ZrRhGe (P-62m, no. 189) / r2SCAN / volume per atom: 16.9 A^3/atom
MgB3O3(OH)5·5H2O (P-1, no. 2) / r2SCAN+rVV10 / volume per atom: 7.5 A^3/atom
TaNi2S3 (P21/m, no. 11) / r2SCAN+rVV10 / volume per atom: 17.1 A^3/atom
tantalum(IV) iodide (TaI4) (C2/m, no. 12) / r2SCAN+rVV10 / volume per atom: 36.1 A^3/atom
C11H16Cl2N2OPdS (P-1, no. 2) / r2SCAN+rVV10 / volume per atom: 9.8 A^3/atom
tantalum diphosphide (TaP2) (C2/m, no. 12) / r2SCAN / volume per atom: 15.9 A^3/atom
Sr2IrSi (Amm2, no. 38) / r2SCAN / volume per atom: 27.7 A^3/atom
Mg2InNbN4 (Pmn21, no. 31) / r2SCAN / volume per atom: 13.7 A^3/atom
Ca2NiGe3 (Fmmm) / r2SCAN / volume per atom: 21.1 A^3/atom
CsBa2Cr2H11 (I4/mmm) / r2SCAN / volume per atom: 15.7 A^3/atom
Hf4Fe2AsP (Pm, no. 6) / r2SCAN / volume per atom: 17.0 A^3/atom
Zr4Co2In4Ga (P2/m, no. 10) / r2SCAN / volume per atom: 19.7 A^3/atom
Zr6NiBi2 (P-62m, no. 189) / r2SCAN / volume per atom: 22.2 A^3/atom
MnIn2SbO8 (Cmmm) / r2SCAN+U / volume per atom: 11.8 A^3/atom
Ti6CoAl2 (P-62m, no. 189) / r2SCAN / volume per atom: 16.1 A^3/atom
ScZrTiIn (P4/nmm, no. 129) / r2SCAN / volume per atom: 21.2 A^3/atom
Cs3Pu2ZrS6 (C2/m, no. 12) / r2SCAN+rVV10 / volume per atom: 28.4 A^3/atom
Ag3AuIn3O8 (P-1, no. 2) / r2SCAN / volume per atom: 15.6 A^3/atom
VRhIr6 (P4/mmm, no. 123) / r2SCAN / volume per atom: 13.9 A^3/atom
Sr2YCu2FeO7 (Ima2) / r2SCAN+U / volume per atom: 13.0 A^3/atom
MgFe2 (P63/mmc, no. 194) / r2SCAN / volume per atom: 14.5 A^3/atom
MoPd2Ge3 (Pmc21) / r2SCAN / volume per atom: 15.8 A^3/atom
Fe3Al3Si2 (P-1, no. 2) / r2SCAN / volume per atom: 12.5 A^3/atom
AgBi3O4Cl2 (Amm2, no. 38) / r2SCAN / volume per atom: 18.4 A^3/atom
Li5Mn3O8 (P1, no. 1) / r2SCAN+U / volume per atom: 8.5 A^3/atom
Cs2(N3)Br (P4/mbm) / r2SCAN+rVV10 / volume per atom: 26.7 A^3/atom
Y2MgPt2 (P4/mbm, no. 127) / r2SCAN / volume per atom: 22.1 A^3/atom
K2SiTe3O12 (R-3m, no. 166) / r2SCAN / volume per atom: 13.2 A^3/atom
CaWN3 (C2/m, no. 12) / r2SCAN / volume per atom: 13.9 A^3/atom
VMoAs2 (Pmc21, no. 26) / r2SCAN / volume per atom: 16.0 A^3/atom
La3SnTe2 (C2/c) / r2SCAN+rVV10 / volume per atom: 34.5 A^3/atom
Ba3Cu4Si4 (C2/m) / r2SCAN / volume per atom: 22.3 A^3/atom